Computed values

According to r2SCAN, a (010)-oriented ordered Mg0.5Hg0.25Zn0.25O surface [Amm2, No. 38] (4.0 Å film) (remark: doubtful: the cells may differ in a second way, such as a distortion that only some of them made, so their differences needn't come from the stated change) has a work function Φ of 4.8 eV.
According to PBE+SOC, the (110) surface of SnGe [F-43m] (6.5 Å film, hydrogen-capped) has a CBM depth below vacuum of 3.6 eV.
According to optB88-vdW, a 2D form of ordered W0.5Mo0.5S0.5Se1.5 [Cm, No. 8] (2 layers) has an electron effective mass of 0.51 m_0.
At the PW91 level, B20 AlPt [P213, No. 198] (remark: doubtful: it includes the strain energy of another functional's geometry) shows a ΔHf of -1.1 eV atom⁻¹. When AlPt (P213) is measured, the formation enthalpy is -47.95 kcal/mol (298 K).